When Al(NCO)(g) dissociating to Al(g) and NCO(g) is calculated with B2GP-PLYP-D3(BJ)//ωB97X-D3(BJ) (remark: not checked against measurements), the bond dissociation energy at 0 K is 5.38 eV. When the splitting of a free OCH3 molecule into neutral HCHO and H fragments (parent molecule: methoxy radical) is calculated with ωB97M-V//ωB97X-D3(BJ) (remark: not checked against measurements), the bond dissociation energy at 0 K is 0.95 eV. We ran ωB97M-V//ωB97X-D3(BJ) on the splitting of a free ZrF3Cl molecule into neutral ZrF2Cl and F fragments (remark: not checked against measurements) and found that its bond dissociation energy at 0 K is 6.62 eV. When the splitting of a free InFBr molecule into neutral InBr and F fragments is calculated with B2GP-PLYP-D3(BJ)//ωB97X-D3(BJ) (remark: not checked against measurements), the bond dissociation energy at 0 K is 2.66 eV. We ran CCSD(T)//ωB97X-D3(BJ) on the splitting of a free CuCl(NH2) molecule into neutral Cu(NH2) and Cl fragments (remark: not checked against measurements) and found that its bond dissociation energy at 0 K is 3.40 eV. We ran r2SCAN-D4//ωB97X-D3(BJ) on the gas-phase dissociation CHClI2 → CHI2 + Cl (remark: not checked against measurements) and found that its bond dissociation energy at 0 K is 2.94 eV. We ran B2GP-PLYP-D3(BJ)//ωB97X-D3(BJ) on the gas-phase dissociation SiCl2(py) → SiCl(py) + Cl (py: pyridine) (remark: not checked against measurements) and found that its bond dissociation energy at 0 K is 4.19 eV. When the gas-phase dissociation AlMe3(NMe3) → AlMe2(NMe3) + CH3 is calculated with ωB97M-V//ωB97X-D3(BJ) (remark: not checked against measurements), the bond dissociation energy at 0 K is 3.85 eV. We ran ωB97M-V//ωB97X-D3(BJ) on the gas-phase dissociation TiCl3(acac) → TiCl3 + acac (acac: acetylacetonato) (remark: not checked against measurements) and found that its bond dissociation energy at 0 K is 3.59 eV. When the splitting of a free CHF2CF2CH2F molecule into neutral CHF2CF2CH2 and F fragments (parent molecule: 1,1,2,2,3-pentafluoropropane) is calculated with B2GP-PLYP-D3(BJ)//ωB97X-D3(BJ) (remark: not checked against measurements), the bond dissociation energy at 0 K is 4.58 eV. We ran r2SCAN-D4//ωB97X-D3(BJ) on the gas-phase dissociation WOCl4(NCMe) → WCl4(NCMe) + O (NCMe: acetonitrile) (remark: not checked against measurements) and found that its bond dissociation energy at 0 K is 6.03 eV. When the splitting of a free HfCl2Br2 molecule into neutral HfCl2Br and Br fragments is calculated with B2GP-PLYP-D3(BJ)//ωB97X-D3(BJ) (remark: not checked against measurements), the bond dissociation energy at 0 K is 4.61 eV. When the gas-phase dissociation TaCl(OMe) → TaCl + OCH3 is calculated with ωB97M-V//ωB97X-D3(BJ) (remark: not checked against measurements; a ground state's spin is unsure; spin-contaminated), the bond dissociation energy at 0 K is 5.36 eV. We ran PBE0-D3(BJ)//ωB97X-D3(BJ) on the gas-phase dissociation Ru(EtCp)(CO) → Ru(EtCp) + CO (remark: not checked against measurements) and found that its bond dissociation energy at 0 K is 2.56 eV. We ran ωB97M-V//ωB97X-D3(BJ) on the splitting of a free ZnH(NH2) molecule into neutral Zn(NH2) and H fragments (remark: not checked against measurements) and found that its bond dissociation energy at 0 K is 3.52 eV. We ran CCSD(T)//ωB97X-D3(BJ) on the splitting of a free RuCl2(CO)2 molecule into neutral RuCl(CO)2 and Cl fragments (remark: not checked against measurements) and found that its bond dissociation energy at 0 K is 2.83 eV. We ran PBE0-D3(BJ)//ωB97X-D3(BJ) on the splitting of a free ClF4 molecule into neutral ClF3 and F fragments (remark: not checked against measurements) and found that its bond dissociation energy at 0 K is 0.73 eV. When the gas-phase dissociation SiH2(OiPr) → SiH2 + OiPr is calculated with CCSD(T)//ωB97X-D3(BJ) (remark: not checked against measurements), the bond dissociation energy at 0 K is 3.81 eV. When the gas-phase dissociation Zr(NH2)2(NMe2)2 → Zr(NH2)2(NMe2) + NMe2 is calculated with r2SCAN-D4//ωB97X-D3(BJ) (remark: not checked against measurements), the bond dissociation energy at 0 K is 3.46 eV. We ran ωB97M-V//ωB97X-D3(BJ) on the splitting of a free SbOBr molecule into neutral SbO and Br fragments (remark: not checked against measurements) and found that its bond dissociation energy at 0 K is 2.76 eV. When Cu(N2)(g) dissociating to Cu(g) and N2(g) is calculated with PBE0-D3(BJ)//ωB97X-D3(BJ) (remark: not checked against measurements), the bond dissociation energy at 0 K is 0.02 eV. We ran PBE0-D3(BJ)//ωB97X-D3(BJ) on the dissociation of gaseous Mo(CO)2(NO) into Mo(CO)(NO) and CO (remark: not checked against measurements; a ground state's spin is unsure) and found that its bond dissociation energy at 0 K is 1.82 eV. We ran PBE0-D3(BJ)//ωB97X-D3(BJ) on the gas-phase dissociation TiCpMe2 → TiMe2 + Cp (remark: not checked against measurements) and found that its bond dissociation energy at 0 K is 4.04 eV. We ran ωB97M-V//ωB97X-D3(BJ) on the gas-phase dissociation YCl2(OEt) → YCl2 + OEt (remark: not checked against measurements; a structure keeps a stray imaginary mode) and found that its bond dissociation energy at 0 K is 5.04 eV. We ran B2GP-PLYP-D3(BJ)//ωB97X-D3(BJ) on the splitting of a free C2F3Cl molecule into neutral CFClCF and F fragments (parent molecule: chlorotrifluoroethylene) (remark: not checked against measurements) and found that its bond dissociation energy at 0 K is 5.37 eV. We ran PBE0-D3(BJ)//ωB97X-D3(BJ) on the reaction BeF(g) → Be(g) + F(g) (remark: not checked against measurements) and found that its bond dissociation energy at 0 K is 5.87 eV. We ran PBE0-D3(BJ)//ωB97X-D3(BJ) on the splitting of a free SiHFClI molecule into neutral SiHClI and F fragments (remark: not checked against measurements) and found that its bond dissociation energy at 0 K is 6.20 eV. When the gas-phase dissociation TiCp(NMe2)3 → Ti(NMe2)3 + Cp is calculated with B2GP-PLYP-D3(BJ)//ωB97X-D3(BJ) (remark: not checked against measurements), the bond dissociation energy at 0 K is 3.76 eV. We ran r2SCAN-D4//ωB97X-D3(BJ) on the gas-phase dissociation Mo(OEt) → Mo + OEt (remark: not checked against measurements; a structure keeps a stray imaginary mode) and found that its bond dissociation energy at 0 K is 2.90 eV. We ran r2SCAN-D4//ωB97X-D3(BJ) on the gas-phase dissociation SiH2(vinyl) → SiH(vinyl) + H (remark: not checked against measurements) and found that its bond dissociation energy at 0 K is 3.10 eV. When the gas-phase dissociation Al(iPr)Cl2 → AlCl2 + iPr is calculated with PBE0-D3(BJ)//ωB97X-D3(BJ) (remark: not checked against measurements), the bond dissociation energy at 0 K is 2.94 eV. We ran r2SCAN-D4//ωB97X-D3(BJ) on the splitting of a free TiHCl3 molecule into neutral TiCl3 and H fragments (remark: not checked against measurements) and found that its bond dissociation energy at 0 K is 2.26 eV.